Simulation summary

Crystal  Symmetry  System  Method  Remark  Result
BN  F-43m  N on B's site, charge +1, spin 1/2, about C3v symmetry, nucleus: B with 4 N at 1.55 to 1.57 Å, 3.79 Å from the atom with the most spin, mean of 3 alike  HSE  in a test radical the isotropic part was over 25% off the all-electron value  ¹¹B Fermi contact term A_iso 3.47 MHz; A_dip(¹¹B) (A∥ = A_iso + 2A_dip) 0.71 MHz
a bilayer of WSiGeN4 (N-Ge-N-W-N-Si-N from the bottom) on MoSi2N4 in AbBcBbA CaAbAaC stacking  -  sites lettered from the bottom, anions in capitals, strained to a common lattice  optB86b-vdW  not checked against measurements  VB edge position relative to E_vac on the upper side -4.982 eV; CBM energy referenced to the top-surface vacuum level -3.448 eV
amorphous multicomponent oxide with In, Ga and Zn cations in a mole ratio of 10:1:1  -  H on metal at an O vacancy holding one H (charge -1; with two electrons trapped on metals)  LAK on r2SCAN geometries  such values missed their lab check, which had only other elements; a learned potential made the glass; most sites may ionize in a larger cell; some sites aren't minima in HSE06; some sites include a lasting rearrangement of the glass; most sites are probably less stable than at charge +1  ²H C_Q magnitude (mean of 23 sites) 0.057 MHz; min. absolute ²H QCC (C_Q, 23 sites) 0.035 MHz; ²H nuclear quadrupole coupling constant C_Q (absolute value, maximum over 23 sites) 0.087 MHz; 1σ dispersion in the magnitude of C_Q (e²qQ/h) for ²H over 23 sites 0.014 MHz; ²H NQCC magnitude abs(C_Q), averaged over the 5 sites where it is bonded to 1 In 0.058 MHz; ²H NQCC magnitude abs(C_Q), averaged over the 12 sites where it is bonded to 2 In 0.052 MHz
La/Nb co-substituted Pca2₁ HfO₂ (La on 6.25% of cation sites, Nb on 6.25% of cation sites)  -  (001) film with εxx = εyy = 0% in the film plane, one Hf₂₈La₂Nb₂O₆₄ SQS supercell, homogeneous reversal, former spacer layers carrying the polarization afterwards and former polar layers acting as spacers  r²SCAN  not checked against measurements  ferroelectric switching barrier 53.2 meV per formula unit; energy of the switched state relative to the initial state, with the dopant sites unchanged -3.2 meV per formula unit; spontaneous polarization Ps (half the switched charge along c) 49.7 μC/cm²
substitutional N on an O site near the amorphous HfO₂/amorphous InGaZn₄O₇ interface  -  layer: amorphous InGaZn₄O₇, distance from interface 2: 6.5 Å, bonded atoms: 1 Ga + 1 In + 2 Zn  HSE  one site in one model; a metastable level; this method missed its lab check  ε(0/-1) − E_VBM, a-InGaZn₄O₇ 1.42 eV; E_CBM(a-InGaZn₄O₇) − ε(0/-1) 1.05 eV; ε(0/-1) − E_VBM, a-HfO₂ 1.45 eV; E_CBM(a-HfO₂) − ε(0/-1) 4.10 eV
solid Cr(C17H23)2 (C17H23 has SMILES CC(C)(C)c1c[c-](C(C)(C)C)c2ccccc12)  -  molecular solid, P21/c, 4 f.u. per primitive cell  rev-vdW-DF2  this method missed its lab check on differences between like compounds; this functional's sublimation energies depend on the pseudopotentials  static energy of sublimation ΔE_sub, phonons and molecular vibrations excluded 155.6 kJ mol⁻¹; Δ_subH at 298 K (approximated by static Δ_subE − 2RT) 150.6 kJ mol⁻¹; E(unrelaxed isolated molecule) − E(crystal per molecule) 160.8 kJ mol⁻¹; energy change on relaxing an isolated molecule from its crystal geometry -5.2 kJ mol⁻¹
cleavage by aqueous HF of the Ti–N bond in a Ti(OH)₃-NHTi(OH)₃ cluster modeling the oxidized surface of titanium nitride  -  3 additional explicit waters, etchant concentration 1 mol/L, via initial coordination of the entering group to the metal  r2SCAN-D4/SMD//B3LYP-D4  this method missed its lab check; includes the metal's uptake of water; the metal may hold too few waters; forms with a further bridge, which can be much lower, were left out  ΔG(separated reactants → intermediate) at 25 °C, with the bond still intact and a new ligand other than water on the metal -69.1 kJ mol⁻¹
ferroelectric orthorhombic HfO₂  -  defect pair of a substitutional Mg impurity at the Hf site and a substitutional Mg impurity at the Hf site, charge -1, spin 1/2, about C1 symmetry, nucleus: Hf with 7 O at 2.06 to 2.28 Å, 4.14 Å from the atom with the most spin  PBEsol on HSE06 geometries  this charge is never the stable one; the electron may be partly the host's own; the isotropic part lacks core polarization  isotropic hyperfine coupling constant of ¹⁷⁷Hf 0.91 MHz; dipolar ¹⁷⁷Hf hyperfine coupling constant T (A∥ = a_iso + 2T) 0.96 MHz
non-crystalline In-Ga oxide of metal composition In:Ga = 2:1  -  In atom (bonded to 5 O at 2.07 to 2.34 Å), non-defective cell, melt-quench realization 6  HSE06 on r2SCAN geometries  such values missed their lab check, which had only other elements; a learned potential made the glass  quadrupole coupling constant C_Q of ¹¹⁵In -138 MHz
slab model of the tetragonal Hf₀.₅Zr₀.₅O₂ (101) surface (P42/nmc, free-standing, 6 cation layers)  -  indexed on a 3.6 × 3.6 × 5.2 Å cell, Hf and Zr in alternate planes, with 2 H2O taken up on each face, doped with 2 N for O and 1 O vacancy per 45 Å² cell, dopants in the second cation layer at the face with the higher vacuum level before doping  PBEsol on r2SCAN+rVV10 geometries  the same calculation in r2SCAN+rVV10 missed its lab check; includes a lasting rearrangement of the host  E_seg relative to the film center (negative favors segregation) -0.041 eV per N
vapor-phase conversion of TaH₃Cl₂ and BH₃ into TaH₄Cl and BH₂Cl by exchange of ligands  -  -  collision-limit rate theory on CCSD(T)//ωB97X-D3(BJ)  not checked against measurements; no saddle was found, and the real rate may be far lower; the pair may be trapped as a complex  upper-bound log₁₀[k∞(100 °C)/(cm³ molec⁻¹ s⁻¹)] -25.1; upper-bound log₁₀[k∞(200 °C)/(cm³ molec⁻¹ s⁻¹)] -21.5; upper-bound log₁₀[k∞(300 °C)/(cm³ molec⁻¹ s⁻¹)] -19.1; upper-bound log₁₀[k∞(400 °C)/(cm³ molec⁻¹ s⁻¹)] -17.5
reduction half-reaction [VOF(OH)(H₂O)₃] + H⁺ + e⁻ ⇌ [VF(OH)₂(H₂O)₃] in aqueous solution  -  -  LC-ωPBE-D3(BJ)/SMD//B3LYP-D4 with no outer waters  the same calculation in ωB97M-V/SMD missed its lab check; the method's mean absolute error on like measurements is 0.44 V  standard potential E° vs. SHE 0.53 V
amorphous multicomponent oxide with In, Ga and Zn cations in a mole ratio of 1:2:1  -  O atom (bonded to 1 In, 2 Ga and 1 Zn; 3.88 Å from the defect) at an O vacancy with one H 2.4 Å away (charge -1; as H on metal; the missing O was bonded to 3 Ga; the metals nearest to the vacant site are Ga at 1.4 Å, Zn at 2.0 Å, Ga at 2.3 Å, Zn at 3.0 Å and Ga at 3.2 Å)  r²SCAN  such values missed their lab check; a learned potential made the glass; metals trap two of the electrons, and in HSE06 such forms are almost never as stable as charge +1  ¹⁷O NMR quadrupolar coupling parameter C_Q 1.97 MHz; ηQ 0.62
B3 AlAs  -  S interstitial migration, path: the lowest for long-range travel, charge 0  r²SCAN  not checked against measurements  migration barrier at a hydrostatic volumetric strain of -1.5% 0.866 eV; migration barrier at a hydrostatic volumetric strain of +1.5% 0.824 eV; minimum hopping barrier among orientations at ε_biaxial = -2% in the (001) plane 0.843 eV; minimum hopping barrier among orientations at ε_biaxial = +2% in the (001) plane 0.830 eV; migration energy at -1% strain under uniaxial stress along [110], most favorable orientation 0.847 eV; migration energy at +1% strain under uniaxial stress along [110], most favorable orientation 0.865 eV
amorphous Al₂O₃ surface with OH at an areal density of 7.2 nm⁻²  -  N atom (bonded to 2 C and Zr, and to Al of the surface) of intact adsorbed Zr(NMe2)4, areal coverage of 0.45 per square nanometer  r2SCAN ΔSCF on r2SCAN+rVV10 geometries  its lab check passed, but had no case like this; one small patch, and a learned potential made the glass; the surface is metastable, as it has a lower form; at best metastable, as a reacted form is lower  N 1s core-level binding energy (CLBE, from the surface's pre-adsorption vacuum level, aligned to one measured peak) 403.30 eV
surface reaction H₂O₂* → OOH* + H* over Ir(111) at a Me-amd coverage of 2.5 per nm²  -  1.61 nm² cell, Me-amd: N,N'-dimethylacetamidinate  r2SCAN+rVV10//rev-vdW-DF2  the same calculation in rev-vdW-DF2 missed its lab check on clean surfaces' barriers; any barrier to entering the layer is left out  TS energy vs. gas-phase reactant -0.53 eV
GaF3(01-12) at its fivefold site  -  reaction Ga* + 3 F* + 2 N2H4(g) → Ga vacancy + GaF3(N2H4)2(g) at a top Ga atom (originally bonded to 5 F), 2.01 nm² cell  rev-vdW-DF2//r2SCAN+rVV10  not checked against measurements  energy of the overall reaction per atom removed 1.17 eV
reaction MoCp2Cl2(g) + 5/3 O2(g) → Mo(s) + 4/3 CpH(g) + 10/3 CO(g) + 2 HCl(g)  -  -  optB88-vdW//rev-vdW-DF2  this method missed its lab check, putting depositions too far uphill  reaction energy without zero-point or thermal corrections -1.83 eV; reaction free energy at 200 °C with each gas at 1 bar -5.34 eV; reaction free energy at 300 °C with each gas at 1 bar -5.98 eV; reaction free energy at 400 °C with each gas at 1 bar -6.62 eV
hydroxylated rutile SnO₂(110) with 4.7 terminal OH and 4.7 μ-OH per nm²  -  reaction O-H* + ZnMe2 → O-ZnMe* + CH4 (first ligand exchange), 1.29 nm² slab cell  r2SCAN+rVV10  not checked against measurements; sensitive to the slab's thickness  precursor-state adsorption energy before reaction (negative = bound) -0.51 eV; reaction energy with both reactants and products at infinite separation -1.67 eV; reaction energy to the adsorbed product state, referenced to the separated reactants, before desorption -1.85 eV; ΔE_des of the gaseous product 0.18 eV
rutile (TiO₂)  -  substitutional Tc impurity at the Ti site, charge -2, spin 3/2, about Cs symmetry, nucleus: Ti with 6 O at 1.87 to 2.02 Å, 3.56 Å from the atom with the most spin  HSE  hardly checked against measurements for such a metal; this charge is never the stable one; much of the isotropic part may be the PAW potential's error; the orbital term is left out, and may be large  ⁴⁷Ti hyperfine matrix eigenvalue with the smallest absolute value -0.59 MHz; ⁴⁷Ti principal hyperfine coupling constant (intermediate in magnitude) 0.64 MHz; ⁴⁷Ti principal hyperfine coupling constant (largest in magnitude) 0.94 MHz; core spin-polarisation contribution to the ⁴⁷Ti Fermi contact term 2.11 MHz
SiMe4 adsorbed on bare TiN(111), ending in Ti  -  adsorbed as the whole molecule, 1.08 per square nanometre  vdW-DF2  the same calculation in r2SCAN+rVV10 missed its lab check; at best metastable, as a reacted form is lower in r2SCAN+rVV10  adsorption energy E_ads (negative = exothermic) -0.13 eV
carbon-doped t-ZrO₂ (P42/nmc), anion-site dopant fraction 1.56%, compensating oxygen-vacancy fraction 1.56% of O sites  -  Zr₃₂CO₆₂ cell at its equilibrium lattice parameters  LDA  the same calculation in r2SCAN+rVV10 missed its lab check  mean static dielectric constant at fixed strain 38.7; minimum principal value of the static relative permittivity tensor at fixed strain 21.3; intermediate principal value of the clamped static dielectric tensor 46.2; maximum principal value of the clamped static dielectric tensor (constant strain) 48.7
PtAl₂ intermetallic  Fm3̄m, No. 225  substitutional Ca impurity at the Al site, chemical potentials bounded by the elemental phases or spontaneous vacancy formation, competing compounds not considered  PBEsol on r2SCAN geometries  not checked against measurements  dissolution energy of Ca from bulk Ca (Pt-rich) -0.19 eV; dissolution energy of Ca from bulk Ca (Al-rich) 1.11 eV
hexagonal La₂O₃  P3̄m1, No. 164  defect pair of a substitutional Y impurity at the La site and H at an interstitial site, charge -1, Cs symmetry, local vibrational mode: the 4th highest of 4, mostly of atoms other than the defect's H  r²SCAN  may lie within the host's longitudinal optical band  mode kinetic energy fraction on O at 2.58 Å from the defect's H 0.20; highest single-atom kinetic energy fraction of the mode among 4 O neighbors at 2.56 Å from the defect H atom 0.12; mode kinetic energy fraction on O at 2.56 Å from the defect H atom (2nd highest value among 4 such neighbors) 0.11; mode kinetic energy fraction on O at 2.61 Å from the defect's H 0.09; fraction of the mode's kinetic energy on an O atom 2.56 Å from the defect's H (3rd largest fraction among 4 such atoms) 0.08; proportion of the mode's vibrational kinetic energy localized on one O neighbor 2.56 Å from the H of the defect (4th highest of 4 such neighbors) 0.08
Si₂N₂O  Cmc2₁, No. 36  substitutional Cr impurity at the Si site, charge -1, spin 3/2, about C1 symmetry, nucleus: Si with 1 O at 1.63 Å and 3 N at 1.67 to 1.74 Å, 3.06 Å from the atom with the most spin  PBEsol on HSE06 geometries  the isotropic part lacks core polarization  Fermi-contact hyperfine coupling a for silicon-29 -9.65 MHz; silicon-29 dipolar hyperfine coupling constant (A∥ − A_iso)/2 -0.79 MHz
layer of F adatoms on the (100) surface of Rh  -  simulation cell of 1.16 nm² in the surface plane  RPBE//rev-vdW-DF2  -  adlayer formation energy per adsorbate at 17.2/nm², with gas-phase F₂ as the reference state -1.71 eV; adlayer formation energy per adsorbate at 18.1/nm², with gas-phase F₂ as the reference state -1.57 eV
Ge(OH)₃-OSiH₃ + F⁻(aq) (Ge–O cleavage, SiGe oxide cluster model)  -  no added explicit waters, c(etchant) = 1 mol dm⁻³, via an associative pathway  r2SCAN-D4/SMD//B3LYP-D4  this method missed its lab check; with so few waters the separated reactants lie too high, so the etchant seems too reactive  G(reactant complex) − G(separated reactants) at 25 °C -49.0 kJ mol⁻¹; free energy of the Ge–F bond-forming transition state TS1 relative to the isolated reactants at 25 °C -39.3 kJ mol⁻¹; free energy of the adduct intermediate relative to the isolated reactants at 25 °C -87.6 kJ mol⁻¹; ΔG‡(TS2) with respect to the separated reactants for Ge–O bond scission at 25 °C -19.8 kJ mol⁻¹; relative free energy of the product complex (PC) at 25 °C, with the sum of the isolated reactants set to zero -36.0 kJ mol⁻¹
DMAS precursor on a clean InAs(110) surface  -  adsorbed as the whole molecule, 0.64 per square nanometre  r2SCAN+rVV10  -  shortest N-In bond length between adsorbate and surface 2.41 Å; largest Δd(Si-N) on adsorption 0.075 Å; largest Δd(C-N) on adsorption 0.026 Å; largest Δd(Si-H) on adsorption -0.013 Å
SiHCl₃* → SiHCl₂* + Cl* on I-precovered, Si-terminated TaSi₂(101̄2) (6.5 I/nm²)  -  simulation cell of 1.53 nm² in the surface plane  rev-vdW-DF2  this method missed its lab check on clean surfaces' barriers; the surface itself rearranges; the layer rearranges into a higher form than its reference, and a lower one may exist; an adsorbed state may be short-lived; the search may have missed a lower arrangement of the layer  reverse Ea relative to isolated adsorbed products 1.65 eV
InN(0001) with co-adsorbed H on surrounding sites  -  reaction NH2* + H* → NH3(g) (recombinative desorption) at two neighbouring top atoms (In-NH2 and In-H), three-quarters of the surface atoms H-terminated, A = 1.30 nm² per cell  transition-state theory on r2SCAN+rVV10  this method missed its lab check on barriers; the surface rearranged as it relaxed  log10 of k in 1/s for the activated step at a temperature of 400 °C 4.2; log10 of k in 1/s for the activated step at a temperature of 550 °C 6.0; log10 of k in 1/s for the activated step at a temperature of 700 °C 7.2
Zn₂SnO₄ (P₄₁₂₂) doped with 1.5×10^21 cm^-3 F on O sites (3.12% substitution)  -  neutral dopants in a periodic cell, adjacent to 3 Zn and 1 Sn, pure-host r2SCAN lattice, point group 1 at the site, spin-orbit coupling excluded  HSE06 on r2SCAN geometries  not checked against measurements; another form is close in energy, and other methods may prefer it  change in energy with doping of the lowest level arising from valence band edge splitting -0.216 eV; VBM spectral weight (lowest split component) 8 %; doping-induced shift of the second-lowest VBM-derived level -0.005 eV; weight of the second-lowest split VBM level in the spectral function 76 %
reaction of MoI₄ with SiHCl₃ to form Mo(SiCl₃)I₃ and HI in the gas phase  -  -  transition-state theory with Eckart tunneling on ωB97M-V//ωB97X-D3(BJ) (ωB97X-V for some structures)  not checked against measurements  log₁₀ of the second-order rate constant (cm³ molecule⁻¹ s⁻¹) in the infinite-pressure limit at 100 °C -33.3; log₁₀ of the second-order rate constant (cm³ molecule⁻¹ s⁻¹) in the infinite-pressure limit at 200 °C -29.4; log₁₀ of the second-order rate constant (cm³ molecule⁻¹ s⁻¹) in the infinite-pressure limit at 300 °C -26.7; log₁₀ of the second-order rate constant (cm³ molecule⁻¹ s⁻¹) in the infinite-pressure limit at 400 °C -24.8